First-principles data

## V- and N-doped o-ZrO2 (Pca2₁), V on 6.25% of cation sites and N on 3.12% of anion sites, unstressed, one Zr30V2O62N2 SQS, uniform polarization inversion, SA-type oxygen displacement across the cation planes, Pbcm structure on the path
r2SCAN+rVV10 results
remark: this method missed its lab check; real films switch at far lower fields
intrinsic coercive field from the path's steepest slope (forward): 12.7 MV/cm
intrinsic coercive field from the path's steepest slope (backward): 12.7 MV/cm

## zinc- and germanium-codoped wurtzite AlN, with 16.7% and 16.7% of cation sites occupied, respectively, zero stress, single Al32Zn8Ge8N48 SQS, homogeneous polarization switching via the nonpolar h-BN-like phase
r2SCAN results
remark: the same calculation in r2SCAN+rVV10 missed its lab check; real films switch at far lower fields
intrinsic coercive field from the path's steepest slope (forward): 40.6 MV/cm
intrinsic coercive field from the path's steepest slope (backward): 39.2 MV/cm

## magnesium- and titanium-codoped wurtzite Al0.75Sc0.25N, with 8.33% and 8.33% of cation sites occupied, respectively, zero stress, single Al28Sc12Ti4Mg4N48 SQS, homogeneous polarization switching via the nonpolar h-BN-like phase
PBEsol results
remark: the same calculation in r2SCAN+rVV10 missed its lab check; real films switch at far lower fields
intrinsic coercive field from the path's steepest slope (forward): 6.1 MV/cm
intrinsic coercive field from the path's steepest slope (backward): 5.1 MV/cm

## ZrO2 (polar orthorhombic, No. 29) doped with Si and Ti on 3.12% and 3.12% of the cation sites respectively, stress-free, single Zr30SiTiO64 special quasirandom structure, collective polarization reversal through the nonpolar tetragonal intermediate
LDA results
remark: the same calculation in r2SCAN+rVV10 missed its lab check; the polar phase is strongly distorted; real films switch at far lower fields
intrinsic coercive field from the path's steepest slope (forward): 11.4 MV/cm
intrinsic coercive field from the path's steepest slope (backward): 8.0 MV/cm

## polar orthorhombic (Pca21) Hf0.5Zr0.5O2 with Ge on 6.25% of the cation sites and Ti on 6.25% of the cation sites, stress-free, one quasi-random Hf14Zr14Ge2Ti2O64 cell, uniform polarization reversal with oxygen crossing the cation planes, through Pbcm
PBEsol results
remark: the same calculation in r2SCAN+rVV10 missed its lab check; real films switch at far lower fields
intrinsic coercive field from the path's steepest slope (forward): 16.1 MV/cm
intrinsic coercive field from the path's steepest slope (backward): 15.8 MV/cm

## wurtzite AlN with Mg on 16.7% of the cation sites and Si on 16.7% of the cation sites, (0001) film at 0% biaxial strain, one quasi-random Al32Mg8Si8N48 cell, uniform polarization reversal through the layered hexagonal structure
PBEsol results
remark: the same calculation in r2SCAN+rVV10 missed its lab check; real films switch at far lower fields
intrinsic coercive field from the path's steepest slope (forward): 35.8 MV/cm
intrinsic coercive field from the path's steepest slope (backward): 36.0 MV/cm

## polar orthorhombic (Pca21) HfO2 with Sc on 12.5% of the cation sites and compensating vacancies on 3.12% of the O sites, (001) film at 0% biaxial strain, one quasi-random Hf28Sc4O62 cell, uniform polarization reversal through the tetragonal structure
r2SCAN results
remark: the same calculation in r2SCAN+rVV10 missed its lab check; the tetragonal structure is distorted; real films switch at far lower fields
intrinsic coercive field from the path's steepest slope (forward): 17.3 MV/cm
intrinsic coercive field from the path's steepest slope (backward): 13.0 MV/cm

## Hf0.5Zr0.5O2 (polar orthorhombic, No. 29) doped with Sr and W on 6.25% and 6.25% of the cation sites respectively, unstressed, one Hf14Zr14Sr2W2O64 SQS, uniform polarization inversion, SA-type oxygen displacement across the cation planes, Pbcm structure on the path
LDA results
remark: the same calculation in r2SCAN+rVV10 missed its lab check; real films switch at far lower fields
intrinsic coercive field from the path's steepest slope (forward): 16.7 MV/cm
intrinsic coercive field from the path's steepest slope (backward): 16.7 MV/cm